r2SCAN gives VCrGaC (P-3m1) a vanadium electric field gradient (Vzz) of 0.49 ×10²¹ V/m², an asymmetry parameter of the electric field gradient at V of 0.67, a magnitude of e²qQ/h at the V site of 0.614 MHz, a max. NQR freq. (V) of 0.125 MHz, a chromium electric field gradient (Vzz) of 1.20 ×10²¹ V/m² and an asymmetry parameter of the electric field gradient at Cr of 0.38. r2SCAN predicts that Zr2Co3Ga5 (Ibam) has a DOS at the Fermi level of 0.31 per eV per atom. HSE06 gives Rb2KMn3Br9 (R-3m) a maximum magnitude of the atomic-sphere moment μ(Mn) of 4.53 μ_B. HSE06 predicts that TlPHSe3 (C2/m) has a computed lowest direct bandgap of 1.84 eV, a computed band gap in the presence of spin-orbit coupling of 1.72 eV and a computed SOC-corrected minimum direct gap of 1.82 eV. r2SCAN predicts that CoIrCuSi (F-43m) has an ε1 at 633 nm of -5.7 and an imaginary part of the dielectric function at 633 nm of 15. HSE06 gives RbNpH2Br8 (P-1) a computed lowest direct bandgap of 1.92 eV. r2SCAN predicts that La3Au4Ge4 (Immm) has a N(EF) with SOC of 0.33 per eV per atom. r2SCAN+rVV10 predicts that half-Heusler CePdBi has a ΔEf of -1.00 eV per atom. r2SCAN+SOC gives Y4Te3S4 (C2/m) a VB spin splitting of 0.00 meV, a spin-splitting parameter α of the valence band of 0.00 eV Å, a conduction-band spin splitting of 0.00 meV and a CB spin-splitting coefficient α of 0.00 eV Å. r2SCAN+rVV10 predicts that C8H24N2O4S (P42/nmc) has an energy separation ΔE to the next valence band of 0.00 eV. r2SCAN+U predicts that CaBi2MnO6 (R3) has an energy separation to the next valence band of the same spin of 0.01 eV. r2SCAN+rVV10 shifted to the HSE06 gap gives RbAgI2 (Cmcm) a refractive index for 589 nm light polarised parallel to the a-axis of 2.05, a refractive index along the b axis at 589 nm of 2.04 and a refractive index at 589 nm for light polarized along c of 2.02.